Computed values

[HSE06 ΔSCF on r²SCAN geometries] MgO (space group Fm-3m), N on O's site next to Sc on Mg's site, charge 0, atom: Mg with 1 N at 2.10 Å and 5 O at 2.12 to 2.13 Å, 2.1 Å from the defect (remark: such values missed their lab check, which had only other elements; the frozen core may make Mg's shifts 10 to 20% too large): Mg 2p core-level binding energy shift from the defect-free crystal = -0.48 eV
[HSE06 ΔSCF on r²SCAN geometries] β-Ga2O3, Al_Ga–Mg_Ga pair, charge -1, on the Ga site with 6 O at 1.94 to 2.08 Å, atom: Mg with 6 O at 1.98 to 2.15 Å, part of the defect (remark: such values missed their lab check, which had only other elements; the frozen core may make Mg's shifts 10 to 20% too large): Mg 2p BE shift referenced to the magnesium-on-gallium defect with charge -1 = 0.05 eV
[HSE06 ΔSCF on r²SCAN geometries] cubic Sc2O3 (space group Ia-3), Mg on Sc's site next to Mg on Sc's site, charge 0, on the Sc site with 6 O at 2.08 to 2.16 Å and the Sc site with 6 O at 2.12 Å, atom: Mg with 6 O at 2.07 to 2.34 Å, part of the defect (remark: such values missed their lab check, which had only other elements; the frozen core may make Mg's shifts 10 to 20% too large): Mg 2p BE shift referenced to the magnesium-on-scandium defect with charge -1 = 0.36 eV
[r²SCAN ΔSCF] beta-Si3N4, Mg_Si–Si_N pair, charge +1, on the N site with 3 Si at 1.73 Å, atom: Mg with 4 N at 2.05 to 2.52 Å and 2 Si at 2.50 to 2.51 Å, part of the defect (remark: such values missed their lab check, which had only other elements; the frozen core may make Mg's shifts 10 to 20% too large): Mg 2p BE shift referenced to the magnesium-on-silicon defect with charge -2 = 3.77 eV, initial-state Mg 2p binding-energy shift with respect to the Mg_Si defect with charge -2 = 4.03 eV, core-hole screening contribution to the Mg 2p binding-energy shift with respect to substitutional Mg_Si with charge -2 = -0.26 eV
[r²SCAN ΔSCF] zinc-blende GaAs, Mg_Ga–S_As pair, charge 0, atom: Mg with 1 S at 2.49 Å and 3 As at 2.55 Å, part of the defect (remark: such values missed their lab check, which had only other elements; one k-point can split like atoms by about 0.3 eV; the frozen core may make Mg's shifts 10 to 20% too large): Mg 2p BE shift referenced to the magnesium-on-gallium defect with charge -1 = 0.79 eV, initial-state Mg 2p binding-energy shift with respect to the Mg_Ga defect with charge -1 = 0.69 eV, core-hole screening contribution to the Mg 2p binding-energy shift with respect to substitutional Mg_Ga with charge -1 = 0.10 eV
[r²SCAN ΔSCF] hexagonal BN, Mg_B–N_B pair, at the measured lattice, charge -1, atom: Mg with 4 N at 1.89 to 2.24 Å, part of the defect (remark: such values missed their lab check, which had only other elements; the frozen core may make Mg's shifts 10 to 20% too large): Mg 2p BE shift referenced to the magnesium-on-boron defect with charge -1 = 0.29 eV, initial-state Mg 2p binding-energy shift with respect to the Mg_B defect with charge -1 = 0.31 eV, core-hole screening contribution to the Mg 2p binding-energy shift with respect to substitutional Mg_B with charge -1 = -0.02 eV
[r²SCAN ΔSCF] wurtzite AlN, Mg_Al–Y_Al pair, charge -1, atom: Mg with 4 N at 2.00 to 2.06 Å, part of the defect (remark: such values missed their lab check, which had only other elements; the frozen core may make Mg's shifts 10 to 20% too large): Mg 2p BE shift referenced to the magnesium-on-aluminum defect with charge -1 = 0.01 eV, initial-state Mg 2p binding-energy shift with respect to the Mg_Al defect with charge -1 = 0.05 eV, core-hole screening contribution to the Mg 2p binding-energy shift with respect to substitutional Mg_Al with charge -1 = -0.04 eV